Simulation summary

formula & space group & system & functional & remark & formation enthalpy [eV] \\
\hline
Cs3H2F & P-3m1 & neutral Cs interstitial, 24-atom cell, from the pure elements & hybrid DFT (HSE06) & doubtful: it includes the strain energy of another functional's geometry & 3.19 \\
CrO$_{2}$Sn & No. 166 & neutral Sn vacancy, supercell size: 28 atoms, reference: pure elements & SCAN & doubtful: it includes the strain energy of another functional's geometry & 0.31 \\
Al$_{5}$As$_{3}$GaP$_{3}$ & No. 6 & neutral antisite Ga on the Al sublattice (site 2 of 5), supercell size: 24 atoms, reference: pure elements & DFT-PBEsol & - & 0.28 \\
ordered Ge$_{1.25}$Si$_{1.75}$C & No. 1 & neutral Ge vacancy (site 1 of 5), supercell size: 32 atoms, reference: pure elements & DFT (LDA) & doubtful: it includes the strain energy of another functional's geometry & 0.93 \\
Hf$_{2}$S$_{8}$SnTa & No. 156 & neutral antisite Sn on the Hf sublattice (site 1 of 2), supercell size: 48 atoms, reference: pure elements & optB88-vdW & doubtful: it includes the strain energy of another functional's geometry & 4.94 \\
K3TiTa2O9 & P-3m1 & neutral O vacancy (next to 2 Ta), 30-atom cell, from the pure elements & hybrid DFT (HSE06) & doubtful: it includes the strain energy of another functional's geometry & -1.39 \\
ordered BaAg$_{2}$Sn$_{1.5}$Ge$_{0.5}$ & No. 115 & neutral Ge interstitial, supercell size: 30 atoms, reference: pure elements & PET-MAD-S 1.6 (machine-learned potential) & - & 1.27 \\
Sn3GeSi12 & Cm & neutral Sn-on-Si antisite (site 11 of 12), 32-atom cell, from the pure elements & DFT-PBEsol & doubtful: it relaxed to a cell whose proportions differ from the given one's by over 8% & 0.12 \\